- uncovered, distorted (100) face of TaN in its cubic phase, surface Ta atom (bonded to 5 N, and to O and C of the adsorbate; 0.6 Å below the adsorbate-free surface's top heavy atom; one of 2 alike) beside intact adsorbed W(CO)6, adsorption density 0.65 nm⁻²: r²SCAN+rVV10 (remark: the thin slab distorts; the surface is metastable, as it has a lower form; a lower magnetic state wasn't used) minimum Ta–N bond length 2.20 Å, longest Ta-N bond distance 2.27 Å, Ta–O(ads) bond length 2.11 Å, Ta–C(ads) bond length 2.47 Å
- pristine monoclinic HfO2(-111), Ta atom (bonded to 5 N, and to O of the surface) of intact adsorbed Ta(NMe2)5, adsorption density 0.76 nm⁻²: r²SCAN+rVV10 (remark: partly dissociated, with a bond stretched by over 18%) minimum Ta–N bond length 2.01 Å, longest Ta-N bond distance 2.46 Å, tantalum–oxygen bond distance to the surface 1.99 Å, vertical distance above the highest heavy atom of the adsorbate-free surface 2.0 Å
- hydroxylated (0001) slab of hexagonal La2O3 (OH coverage: 10.0 nm⁻²), Ta atom (in C8H20N2OTa; bonded to 2 N and O, and to 2 O of the surface) of the adsorbed product of the step O-Ta(NtBu)(NEt2)2* + H2O → O-Ta(NtBu)(NEt2)(OH)* + HNEt2 (earlier: Ta(NtBu)(NEt2)3 binds at O-H and loses NEt2 as HNEt2), adsorption density 0.83 nm⁻²: r²SCAN+rVV10 (remark: one of several forms of this termination; the surface is metastable, as it has a lower form; the product may have lower forms) minimum Ta–N bond length 1.82 Å, longest Ta-N bond distance 2.03 Å, r(Ta-O) 2.02 Å, shortest adsorbate–surface Ta–O distance 1.89 Å, longest Ta–O bond length to the surface 2.21 Å, vertical distance above the highest heavy atom of the adsorbate-free surface 1.5 Å
- pristine iridium (111) substrate, Ta atom (bonded to 4 N, and to Ir of the surface) of intact adsorbed Ta(NtBu)(NEt2)3, adsorption density 0.63 nm⁻²: r²SCAN+rVV10 minimum Ta–N bond length 1.92 Å, longest Ta-N bond distance 2.31 Å, tantalum–iridium bond distance to the surface 2.54 Å, vertical distance above the highest heavy atom of the adsorbate-free surface 2.4 Å
- bare AlN(10-10), Ta atom (in C8H24N4Ta; bonded to 4 N, and to N of the surface) of reacted Ta(NMe2)5 (split into C8H24N4Ta (on Al and N) and C2H6N (on Al)), coverage 0.59 per nm²: r²SCAN+rVV10 (remark: other products may be lower) minimum Ta–N bond length 1.96 Å, longest Ta-N bond distance 2.29 Å, tantalum–nitrogen bond distance to the surface 1.97 Å, vertical distance above the highest heavy atom of the adsorbate-free surface 2.1 Å